Calculated properties

When a Zn atom (bonded to 4 O; 3.55 Å from the defect) at an O vacancy holding two H (charge +2; as one H on metal and a hydroxyl; the missing O was bonded to 2 In and 1 Ga; nearest metals Ga at 1.8 Å, In at 2.4 Å, Zn at 2.9 Å, In at 3.0 Å and In at 3.7 Å) in InGaZnO4 (amorphous, quench rate = 270 K/ps) is calculated with HSE06 on r2SCAN geometries (remark: such values missed their lab check; a learned potential made the glass), the quadrupole coupling C_Q of ⁶⁷Zn is 28.9 MHz.